Computed values

SevenNet-0+D3(BJ) (machine-learned potential) predicts that the (001) surface plane of rock-salt RbF in Fm3̄m, #225 (5.7 Å thick) has a surface energy of 0.3 J/m².
r2SCAN meta-GGA predicts that the (001) surface plane of monoclinic IrCoGeSi in P2₁, #4 (14.1 Å thick) has a surface energy of 1.4 J/m².
rigid-ion Morse (force field) predicts that the (100) surface plane of monoclinic ZrTiO₄ in C2, #5 (7.3 Å thick) (remark: doubtful) has a surface energy of 2.0 J/m².
BKS (force field) gives the (001) surface plane of stishovite (SiO₂) in P4₂/mnm, #136 (6.7 Å thick) a surface energy of 4.4 J/m². When SiO2 (amorphous) is measured, the mean surface energy is 0.27 J/m² (surface enthalpy).
PET-OMAD-S (machine-learned potential) predicts that the (100) surface plane of tetragonal Ca₂Au₂Pb in P4/mbm, #127 (4.0 Å thick) has a surface energy of 0.8 J/m².
DFT (PBEsol) predicts that the (110) surface plane of cubic AlAs (8.1 Å thick) (remark: doubtful: it includes the strain energy of another functional's geometry) has a surface energy of 0.8 J/m².
SevenNet-0 (machine-learned potential) gives the (001) surface plane of monoclinic HfO₂ (7.9 Å thick) a surface energy of 1.3 J/m².
PBE+D3 gives the (010) surface of Si3GeC2 in Cc (10.1 Å film) (remark: doubtful: it includes the strain energy of another functional's geometry) a surface energy of 1.6 J/m².